Calculated properties

## clean Re(0001) single-crystal surface, ordered monolayer of the amine C10H6F17N (R-NH2 → RNH2*, R = 1H,1H,2H,2H-perfluorodecyl), 3.81 molecules per nm², 1 per cell
r²SCAN+rVV10 on rev-vdW-DF2 geometries results
remark: this kind of calculation missed its lab check; such changes were mostly too negative
change in work function on coating: -1.56 eV

## Br-adsorbed GaAs(110) (θ = 5.9 Br/nm², initially adsorbate-free surface), reaction 1/2 Br2(g) → Br(surface), 1.35 nm² cell
HSE06//r²SCAN+rVV10 results
remark: r2SCAN+rVV10 missed its lab check on metals; a rebuilt layer, which a real surface needn't reach
mean reaction energy (from zero up to this coverage): -1.46 eV
mean reaction energy (from 4.4 per nm² up to this coverage): -1.60 eV

## diamond (Fd-3m) with Si on 0.781% of the C sites (1.4×10²¹ cm⁻³), periodic array of neutral dopants, at the undoped r2SCAN lattice, no spin-orbit coupling
r2SCAN results
remark: not checked against measurements
calculated band gap of the undoped host: 4.330 eV
calculated gap between the doped cell's filled and empty bands (at the sampled k-points): 4.206 eV

## α-cristobalite SiO2(101) surface with 4.9 single silanol groups per nm², band of the O-H stretch of weakly hydrogen-bonded OH bonded to Si (3 modes per cell) at the reacting site before the step O-HfBr3* + H2O → O-HfBr2(OH)* + HBr (earlier: HfBr4 binds at O-H and loses Br as HBr), 1.6 nm² cell
r²SCAN+rVV10 results
remark: not checked against measurements
infrared intensity (per cell, field normal to the surface): 97 km/mol

## N(CH3)2 ligand dissociation Al(N(CH3)2)3* → Al(N(CH3)2)2* + N(CH3)2* on the Al/Ni-terminated (110) surface of NiAl at a CO precoverage of 8.5 nm⁻², 1.64 nm² cell
harmonic transition-state theory on r²SCAN+rVV10//rev-vdW-DF2 results
remark: the same calculation in rev-vdW-DF2 missed its lab check on clean surfaces' barriers; the surface itself rearranges; any barrier to entering the layer is left out; may be too fast, as any rise to the separated fragments isn't counted
log10 of the reaction probability per collision from the gas (300 °C, if the layer doesn't block it): -10.4

## amorphous In-Ga-Zn-O (In:Ga:Zn = 2:3:1), O atom (bonded to 3 Ga; 3.49 Å from the defect) at an O vacancy holding two H (charge 0; as two H on metals; the missing O was bonded to 1 In, 2 Ga and 1 Zn; nearest metals Ga at 2.0 Å, Ga at 2.2 Å, In at 2.3 Å, Zn at 2.8 Å and Ga at 3.4 Å)
r2SCAN results
remark: such values missed their lab check; a learned potential made the glass
quadrupole coupling C_Q of ¹⁷O: 4.73 MHz
field-gradient asymmetry η: 0.36

## rhombohedral LaAlO3 in R-3c, Mg on Al's site next to interstitial H, charge 0, C1 symmetry, atom: the defect's Mg, with 1 H and 6 O as neighbours
r2SCAN results
remark: may depend on the cell's size and k-points
on-site force constant (stiffest axis, with all other atoms held): 20.6 eV/Å²
on-site force constant (middle axis, with all other atoms held): 16.6 eV/Å²
on-site force constant (softest axis, with all other atoms held): 15.4 eV/Å²

## amorphous InGaO_x (In/Ga = 1/5), O atom (of a hydroxyl; neighbours Ga at 1.87 Å (which has 4 O), In at 2.19 Å (5 O); H at 0.999 Å; 1.0 Å from the defect) at interstitial H (charge +1; as a hydroxyl; nearest metals Ga at 2.4 Å, In at 2.6 Å, Ga at 2.7 Å, Ga at 2.9 Å and Ga at 3.0 Å), 1 eV broadening, energy scale calibrated to ZnO's measured peak
r²SCAN with a full core hole results
remark: such values missed their lab check; a learned potential made the glass
onset of the O K-edge absorption (where the cross-section reaches 0.25 Mb): 533.56 eV
centroid of the O K-edge absorption (over 528 to 548 eV): 539.56 eV
peak energy of the O K-edge absorption (the only peak): 539.0 eV